First-principles data

Calculations on the selenium–rhodium neutral-atom pair in isolation (minimum-energy electronic state among those found) with scalar-relativistic r2SCAN yield a highest occupied one-electron energy level at an internuclear separation of 0.3 Å of -4.47 eV, a highest occupied one-electron energy level at an internuclear separation of 0.35 Å of -1.22 eV, a highest occupied one-electron energy level at an internuclear separation of 0.4 Å of -2.56 eV, a highest occupied one-electron energy level at an internuclear separation of 0.45 Å of -5.61 eV, a highest occupied one-electron energy level at an internuclear separation of 0.5 Å of -5.67 eV and a highest occupied one-electron energy level at an internuclear separation of 0.6 Å of -4.81 eV.

With B3LYP-D4/C-PCM, we obtain for Si–Si scission by aqueous HF/CH3COOH in Si(SiH3)(OH)2-SiH3 (Si cluster model) (associative route in 1 M pre-associated etchant with 3 extra explicit solvent waters) (remark: this method missed its lab check) a free energy rise between the two structures that determine the ωB97M-V barrier (25 °C) of 85.2 kJ mol⁻¹.

With LAK + Boltzmann transport with a constant mean free path, we obtain for tetragonal LaC2 (I4/mmm) (r2SCAN structure) (remark: the same calculation in r2SCAN missed its lab check) an apparent charge-carrier density from the modulus of the mean Hall constant at 295 K of 2.22 ×10²² cm⁻³ and a Hall mobility at 295 K divided by the mean free path in nm of 2.23 cm2/V·s.

Calculations on cyclo[CH2CH2CH2CH2CHCH] adsorbate on the Al-terminated (100) surface of RuAl with optB88-vdW//rev-vdW-DF2 (remark: the same calculation in rev-vdW-DF2 missed its lab check) yield a ΔE_ads (negative for stable adsorption) of -0.95 eV and an energy of formation from CH4(g) and H2(g) of 4.26 eV.

With transition-state theory on HSE06-D3(BJ)//r2SCAN+rVV10, we obtain for the reaction [C4H9O3P]H* + Ru(EtCp)2 → [C4H9O3P]Ru(EtCp)* + EtCpH (Ru(EtCp)2 = bis(ethylcyclopentadienyl)ruthenium) at a full inhibitor layer of butylphosphonic acid (bound by BuPO3H2 + OH* → PC4H10O3* + H2O; 3.4 per nm²) on OH-terminated amorphous SiO2 (4.1 OH nm⁻²) (supercell area 1.45 nm², p_gas = 10 Pa) (remark: not checked against measurements; an upper limit; assumes that the by-product leaves freely; from a constrained structure, not a true saddle; one patch of a glass that a learned potential made; the final products' energy is unknown; the slab has a lower form; with estimated vibrations) a log10 of the net rate per site in s⁻¹ at 150 °C, ignoring competing reactions of -33.6, a log10 of the net rate per site in s⁻¹ at 250 °C, ignoring competing reactions of -27.8 and a log10 of the net rate per site in s⁻¹ at 350 °C, ignoring competing reactions of -23.8.

With LAK with a full core hole on r2SCAN geometries, we obtain for an O atom (neighbours Ga at 1.84 Å (which has 4 O), Ga at 1.84 Å (4 O), In at 2.20 Å (6 O)) in In-Ga-Zn oxide (amorphous, 4:2:3 metal atomic ratio) (non-defective cell, melt-quench realization 3, spectrum broadened by 1 eV, photon energies calibrated using the experimental ZnO peak) (remark: such values missed their lab check; a learned potential made the glass) an O K-edge XANES onset energy at σ = 0.25 Mb of 532.64 eV, an O K-edge absorption centroid position in the 528–548 eV window of 538.42 eV, an energy position of peak 1 of 3 in the O K-edge X-ray absorption near-edge structure of 535.3 eV, an energy position of oxygen K-edge XANES peak 2 of 3 of 537.6 eV and an O K-edge photoabsorption peak location (no. 3 of 3) of 545.7 eV.

Calculations on Sn(C6H5N3)(H2O)3²⁺ (aq) (distorted seesaw, singlet, ligand bound by 1 ring N, protonated at ring N; ligand, in any protonation state: benzotriazole) with B3LYP-D4/C-PCM with no outer waters yield a bond distance between the tin centre and the N donor in the ligand ring of 2.320 Å, a shortest Sn–OH2 bond length of 2.315 Å and a longest Sn–OH2 bond length of 2.485 Å.

Calculations on monoclinic HfO2, space group P21/c, doped with dysprosium (12.5% of cation sites) and containing 3.12% compensating oxygen vacancies (zero stress, one Hf28Dy4O62 special quasirandom structure (SQS)) with hybrid DFT (HSE06) (remark: not checked against measurements) yield a one third of the trace of the optical dielectric tensor of 4.17.

Calculations on Al,W-codoped polar orthorhombic ZrO2 (Pca2₁) with 6.25% Al and 3.12% W on the cation sites (fully relaxed (zero stress), one Zr29Al2WO64 SQS realization, single ferroelectric domain, Voigt axes 1 ∥ long lattice vector and 3 ∥ P counted from fluorite) with r2SCAN+rVV10 (remark: not checked against measurements) yield a stiffness coefficient C44 of 75 GPa, a stiffness coefficient C55 of 56 GPa and a stiffness coefficient C66 of 98 GPa.

Calculations on the gas-phase dissociative ionization e⁻ + SiMeEt → SiMe + C2H5⁺ + 2 e⁻ with B2GP-PLYP-D3(BJ)//ωB97X-D3(BJ) (remark: not checked against measurements) yield an Eth (thermochemical, 0 K) of 11.00 eV.

Calculations on a single Ag adatom on Pt(111) with RPBE (remark: the same calculation in r2SCAN+rVV10 missed its lab check on metal adatoms) yield an adatom adsorption energy E_ads (gas-phase atom as zero, negative if bound) of -2.111 eV.

Calculations on Al-terminated θ-CuAl2(110) under a thin melt-quenched TiN layer (layer of 44 atoms per nm², mean of 2 samples, cut with its top layer 1.35 Å above the next (Al) layer, termination variant 1, 163 Å² surface cell) with LAK + Boltzmann transport (remark: the same calculation in r2SCAN missed its lab check on pure metals; a learned potential made the layer; so thin a layer can crystallize, which makes the result depend on the cell) yield a fraction of drift momentum lost in surface scattering, 1 - p (0 if specular) of 0.917, a resistivity size-effect coefficient per surface, Δρ × t, thick-film limit, average over current directions of 12.33 μΩ cm nm, a surface-scattering contribution to the resistivity–thickness product per surface, thick-film limit, current along [001] of 11.38 μΩ cm nm and a surface-scattering contribution to the resistivity–thickness product per surface, thick-film limit, current along [1-10] of 13.27 μΩ cm nm.

Calculations on an In atom (neighbours O at 2.10, 2.11, 2.17, 2.19 and 2.20 Å; nearest metal Zn at 2.90 Å; 5.07 Å from the defect) at an O vacancy (charge +1; the missing O was bonded to 1 In and 3 Zn; nearest metals Zn at 1.9 Å, Zn at 2.5 Å, In at 2.5 Å, Zn at 2.7 Å and Zn at 3.0 Å) in a-InZnO (In:Zn = 1:2) with DFT (r2SCAN) (remark: not checked against measurements; a learned potential made the glass; this method's Ga and In couplings were 30 to 70% too small in two measured radicals; the isotropic part lacks core polarization; this form is never the stable one in HSE06) yield an a_iso(¹¹⁵In) of 34.5 MHz, a ¹¹⁵In A-tensor principal value (smallest by absolute value) of 32.7 MHz, a ¹¹⁵In hyperfine interaction along the principal axis of second-strongest coupling of 33.1 MHz and a ¹¹⁵In hyperfine coupling tensor principal component (largest in magnitude) of 37.8 MHz.

Calculations on monoclinic ZrO2, space group P21/c, doped with barium (6.25% of cation sites) and containing 3.12% compensating oxygen vacancies (coherent with the (111) plane of the polar phase at -2% biaxial strain, in its own most stable orientation, one SQS supercell (Zr30Ba2O62)) with DFT (PBEsol) (remark: not checked against measurements) yield a minimum pseudocubic lattice parameter of 5.134 Å, a second-longest pseudocubic lattice parameter of 5.144 Å and a long-axis lattice parameter of the pseudocubic cell of 5.351 Å.

Calculations on a Zn atom (bonded to 4 O at 1.93 to 2.14 Å) in In-Ga-Zn oxide (amorphous, 3:1:2 metal atomic ratio) (non-defective cell, melt-quench realization 6) with HSE06 on r2SCAN geometries (remark: such values missed their lab check; a learned potential made the glass) yield a ⁶⁷Zn quadrupolar coupling constant C_Q of 30.5 MHz.

Calculations on a Ga atom (bonded to 5 O; 3.53 Å from the defect) at interstitial H (charge +1; as a hydroxyl; nearest metals Zn at 2.5 Å, Zn at 2.5 Å, In at 2.8 Å, Zn at 3.4 Å and In at 3.5 Å) in amorphous InGaZnO4 of low density (5.53 g/cm³) with LAK on r2SCAN geometries (remark: such values missed their lab check; a learned potential made the glass) yield a ⁷¹Ga quadrupolar coupling constant C_Q of -13.8 MHz.